When the (11-20) surface of Cs5CuBi2 (space group R-3m) (6.4 Å film) is calculated with DFT (PBEsol), the IP is 1.7 eV. When LaPd4Al2 (space group I4/mmm) is calculated with PET-OMat-S (machine-learned potential), the compression modulus is 119 GPa.